DFT results

Task: estimate the RPBE result for Co diffusion along the Σ7 (21-30)[0001] symmetric tilt grain boundary in hcp Ru (remark: the same calculation in r2SCAN missed its lab check).
Answer: activation energy including any defect formation (along [4-510]) 3.44 eV

Task: estimate the DFT (r2SCAN) result for diffusive transport of hydrogen along the Σ3[1$\bar{1}$0](112) symmetric tilt GB in iridium (fcc) (remark: this method missed its lab check).
Answer: activation energy including any defect formation (along [1-10]) 0.16 eV, activation energy including any defect formation (along [11-1]) 0.78 eV, activation energy in the easiest direction minus the bulk's -0.14 eV and activation energy in the easiest direction minus the bulk's, plus the segregation energy -0.85 eV